DFT results

AlPO4 (Cmcm)
functional: r2SCAN+rVV10
G: 106 GPa
Young's modulus E: 255 GPa
measured: AlPO4 (α-quartz type, P3121): shear modulus = 33.02 GPa (298 K, Hill average from single-crystal constants, ultrasonic pulse)

monoclinic Bi3 S6 Sb1 (P21/m)
functional: r2SCAN+rVV10
G: 19 GPa
Young's modulus E: 48 GPa

ZrNi4P2 (P42/mnm)
functional: r2SCAN
G: 91 GPa
Young's modulus E: 238 GPa

orthorhombic Hf1 N3 Ta2 W3 (Pmmn)
functional: r2SCAN
G: 186 GPa
Young's modulus E: 468 GPa

monoclinic As1 Ge2 La6 Te3 (C2/m)
functional: r2SCAN+rVV10
G: 36 GPa
Young's modulus E: 90 GPa

Y2PdGe (Fm-3m)
functional: r2SCAN+rVV10
G: 30 GPa
Young's modulus E: 81 GPa

orthorhombic Ca1 Cu6 In6 (Immm)
functional: r2SCAN
G: 48 GPa
Young's modulus E: 122 GPa

TlSe-type In0.5Ga0.5Te
functional: r2SCAN+rVV10
G: 17 GPa
Young's modulus E: 41 GPa

orthorhombic Co1 N2 Zr4 (Cmcm)
functional: r2SCAN
G: 112 GPa
Young's modulus E: 277 GPa

CeCr(BO3)2 (R-3)
functional: r2SCAN+U
G: 59 GPa
Young's modulus E: 157 GPa

tetragonal Pd9 Sb2 Zn1 (P4/mmm)
functional: r2SCAN
G: 54 GPa
Young's modulus E: 147 GPa

Ti5Hg3 (P4/mmm)
functional: r2SCAN
G: 42 GPa
Young's modulus E: 113 GPa

hexagonal Ga1 N2 Ti3 (P63/mmc)
functional: r2SCAN
G: 127 GPa
Young's modulus E: 314 GPa

hexagonal Ga2 Y1 (P6/mmm)
functional: r2SCAN
G: 63 GPa
Young's modulus E: 151 GPa

monoclinic Ca1 Ge3 S4 (Pm)
functional: r2SCAN+rVV10
G: 30 GPa
Young's modulus E: 73 GPa

rhombohedral Au1 Ca2 Pd3 (R-3m)
functional: r2SCAN
G: 41 GPa
Young's modulus E: 109 GPa